DFT results

tetragonal CrAl₄ [I4/m, tetragonal], opposite spins on successive (001) layers | vdW-DF-cx (remark: doubtful: it includes the strain energy of another functional's geometry) | energy relative to the ferromagnetic start: -4.85 meV per Cr atom
tetragonal CrZn₃ [I4/mmm, tetragonal], nonmagnetic calculation | HSE06 (remark: doubtful: it includes the strain energy of another functional's geometry) | energy relative to the ferromagnetic start: 1848 meV per Cr atom
tetragonal CrPt₆Au [P4/mmm, tetragonal], opposite spins on successive (001) layers | PBEsol (remark: doubtful) | energy relative to the ferromagnetic start: -10.55 meV per Cr atom
tetragonal ScCrO₄ [I4₁/amd, tetragonal], opposite spins on successive (001) layers | LDA (remark: doubtful: it includes the strain energy of another functional's geometry) | energy relative to the ferromagnetic start: 26.66 meV per Cr atom
CrZr2NbN4 [I-4m2], spins alternating (110) planes | OFR2 (remark: doubtful: it includes the strain energy of another functional's geometry) | energy relative to the ferromagnetic start: 186.3 meV per Cr atom
tetragonal CrHfF₆ [I4/mmm, tetragonal], opposite spins on successive (110) layers | SCAN+rVV10 (remark: doubtful: it includes the strain energy of another functional's geometry) | energy relative to the ferromagnetic start: -6.71 meV per Cr atom
Ag2CrSe2F [Pmmn], spins alternating (010) planes | mBEEF (remark: doubtful: it includes the strain energy of another functional's geometry) | energy relative to the ferromagnetic start: 46.15 meV per Cr atom
Sr2CrTaO6 [Fm-3m], no spin | r2SCAN | energy relative to the ferromagnetic start: 2240 meV per Cr atom
monoclinic CsK₂Cr₃Te₆ [C2/m, monoclinic], opposite spins on successive (100) layers | SCAN0 (remark: doubtful: it includes the strain energy of another functional's geometry) | energy relative to the ferromagnetic start: 76.92 meV per Cr atom
monoclinic Cr₂Ga₂SeS₅ [Cm, monoclinic], opposite spins on successive (001) layers | PBEsol+SOC (remark: doubtful: it includes the strain energy of another functional's geometry) | energy relative to the ferromagnetic start: 12.18 meV per Cr atom
tetragonal LaCrCl₂F₄ [I4/mmm, tetragonal], opposite spins on successive (001) layers | HSE06 (remark: doubtful: it includes the strain energy of another functional's geometry) | energy relative to the ferromagnetic start: -1.23 meV per Cr atom
tetragonal Sb₂CrO₂S₃ [I4/mmm, tetragonal], opposite spins on successive (001) layers | r2SCAN (remark: doubtful: it includes the strain energy of another functional's geometry) | energy relative to the ferromagnetic start: 8.16 meV per Cr atom
BaSrCrNbO6 [F-43m], spins alternating (001) planes | HSE06 (remark: doubtful: it includes the strain energy of another functional's geometry) | energy relative to the ferromagnetic start: -22.40 meV per Cr atom
CrGaBr2F [P4/mmm], spins alternating (110) planes | HSE06 (remark: doubtful: it includes the strain energy of another functional's geometry) | energy relative to the ferromagnetic start: -22.98 meV per Cr atom
W2CrTe4Se2 [P3m1], spins alternating (10-10) planes | r2SCAN+rVV10 (remark: doubtful: the cells may differ in a second way, such as a distortion that only some of them made, so their differences needn't come from the stated change) | energy relative to the ferromagnetic start: -132.1 meV per Cr atom
orthorhombic Sr₂Cr₂O₅ [Pmmm, orthorhombic], nonmagnetic calculation | optB86b-vdW (remark: doubtful: it includes the strain energy of another functional's geometry) | energy relative to the ferromagnetic start: 204.7 meV per Cr atom
orthorhombic Cr₂Te₂BrI [Pmm2, orthorhombic], opposite spins on successive (110) layers | LDA (remark: doubtful: it includes the strain energy of another functional's geometry) | energy relative to the ferromagnetic start: 75.76 meV per Cr atom
monoclinic CrGaSe₃ [P2₁/m, monoclinic], opposite spins on successive (010) layers | LDA (remark: doubtful: it includes the strain energy of another functional's geometry) | energy relative to the ferromagnetic start: -4.25 meV per Cr atom
CrIBr2 [C2], spins alternating (001) planes | LDA (remark: doubtful: it includes the strain energy of another functional's geometry) | energy relative to the ferromagnetic start: 3.31 meV per Cr atom
trigonal Cs₂LiCrH₆ [P3̄m1, trigonal], nonmagnetic calculation | PBEsol | energy relative to the ferromagnetic start: 1919 meV per Cr atom
tetragonal YLuCr₂O₈ [I4̄m2, tetragonal], nonmagnetic calculation | OFR2 (remark: doubtful: it includes the strain energy of another functional's geometry) | energy relative to the ferromagnetic start: 255.1 meV per Cr atom
cubic Sr₂CrNbO₆ [Fm3̄m, cubic], nonmagnetic calculation | rSCAN (remark: doubtful: it includes the strain energy of another functional's geometry) | energy relative to the ferromagnetic start: 1998 meV per Cr atom
rhombohedral Cr₂GaN [R3m, rhombohedral], nonmagnetic calculation | WC (remark: doubtful: it includes the strain energy of another functional's geometry) | energy relative to the ferromagnetic start: 0.08 meV per Cr atom
cubic Cs₂PbCrCl₆ [Fm3̄m, cubic], nonmagnetic calculation | rMS-RPBEl (remark: doubtful: it includes the strain energy of another functional's geometry) | energy relative to the ferromagnetic start: 2825 meV per Cr atom